Computed values

KBaSb (space group P6_3/mmc); r²SCAN; hole effective mass (harmonic mean over directions): 0.208 m0
LN-type ZnSnO3; PBEsol; ΔE_f: -1.6 eV atom⁻¹